{"compound": "ScPtAgIn", "system": "(110) film, about 12 Å thick, with Hg for the outermost Ag", "method": "DFT-PBEsol", "vacuum work function [eV]": 4.28}
{"compound": "Nb1 S6 Sn2", "system": "Al_Sn defect in a sheet, 1/8 substitution", "method": "DFT-r2SCAN", "vacuum work function [eV]": 6.14}
{"compound": "Ge6 Ir4 La1", "system": "(001)-oriented slab, ≈9-Å-thick layer with the outermost Ge substituted by Pb, indices in the ordered crystal's lattice basis", "method": "HSE12s+SOC", "vacuum work function [eV]": 4.30}
{"compound": "Pt4Sn", "space_group": "I4/m", "system": "(100) surface, 9.4 Å film", "method": "r2SCAN+SOC", "vacuum work function [eV]": 5.06}
{"compound": "Ba1 Ga2 La1 Pd2", "system": "(11-20)-oriented slab, thickness ~9 Å, Sn replacing the outermost Ga atoms", "method": "DFT-r2SCAN", "vacuum work function [eV]": 3.45}
{"compound": "Se6 Ti1 V2", "system": "Bi_V defect in a sheet, 1/6 substitution", "method": "DFT (LDA)", "vacuum work function [eV]": 5.37}
{"compound": "MgZr2As2", "space_group": "P4/mbm", "system": "(101) surface, 12.8 Å film", "method": "HSE03", "vacuum work function [eV]": 3.72}
{"compound": "Nb2 Rh1(100) surface", "space_group": "I4/mcm", "system": "6.2 Å thin film", "method": "DFT-r2SCAN", "vacuum work function [eV]": 3.75}
{"compound": "rutile MoO2", "space_group": "P42/mnm", "system": "(110) surface, 13.9 Å film", "experiment": "MoO2 (P21/c): work function 5.9 eV (photoemission spectroscopy)", "method": "DFT-HSE06", "vacuum work function [eV]": 5.74}
{"compound": "In1 La3 Ru1(10-10) surface", "space_group": "P63/mmc", "system": "6.5 Å thin film", "method": "HSEsol", "vacuum work function [eV]": 3.10}
{"compound": "Nb1 Pd1 Si1(010) surface", "space_group": "Pnma", "system": "9.4 Å thin film", "method": "rMS-RPBEl", "vacuum work function [eV]": 4.23}
{"compound": "La2 Sr1(10-10) surface", "space_group": "P-3m1", "system": "16.4 Å thin film", "method": "r2SCAN+SOC", "vacuum work function [eV]": 2.67}
{"compound": "Ag1 F12 Ta2", "space_group": "P-1", "system": "ultrathin sheet, 1 monolayer", "method": "SOGGA", "vacuum work function [eV]": 8.48}
{"compound": "Al1 Cu1 Ni1 Zr1(11-20) surface", "space_group": "P-6m2", "system": "6.2 Å thin film", "method": "optPBE-vdW", "vacuum work function [eV]": 4.54}
{"compound": "C1 Cr2 Ga1(11-20) surface", "space_group": "R-3m", "system": "4.3 Å thin film", "method": "DFT-PBEsol", "vacuum work function [eV]": 4.23}
{"compound": "MnPdNiGa", "space_group": "I-4m2", "system": "(100) surface, 7.6 Å film", "method": "r2SCAN+rVV10", "vacuum work function [eV]": 4.51}
{"compound": "CaLaNi4Ge2", "space_group": "P-6m2", "system": "(11-20) surface, 10.2 Å film", "method": "DFT-HSE06", "vacuum work function [eV]": 3.51}
{"compound": "Ag5 Bi1 Pd6(010) surface", "space_group": "Cmmm", "system": "12.5 Å thin film", "method": "DFT-r2SCAN", "vacuum work function [eV]": 4.57}
{"compound": "ScZnSn", "space_group": "Pnma", "system": "(010) surface, 8.6 Å film", "method": "DFT-HSE06", "vacuum work function [eV]": 4.26}
{"compound": "Ag5 Al3", "system": "(100)-oriented slab, t_film ≈ 9 Å, surface ∥ parent {103}_tet, Pd replacing the outermost Ag", "method": "DFT (LDA)", "vacuum work function [eV]": 4.63}
{"compound": "Sr2Cu3Al6", "system": "(10-10) film, about 13 Å thick (on the ordered crystal's own axes), with Au for the outermost Cu", "method": "DFT-r2SCAN", "vacuum work function [eV]": 3.27}
{"compound": "Ru1 Sn4(010) surface", "space_group": "Ccce", "system": "11.8 Å thin film", "method": "MS0", "vacuum work function [eV]": 4.00}
{"compound": "Nb4VRu", "space_group": "P4/mmm", "system": "(101) surface, 9.0 Å film", "method": "DFT-r2SCAN", "vacuum work function [eV]": 3.53}
{"compound": "YIrGe", "space_group": "Pnma", "system": "(110) surface, 7.2 Å film", "method": "DFT-PBEsol", "vacuum work function [eV]": 3.84}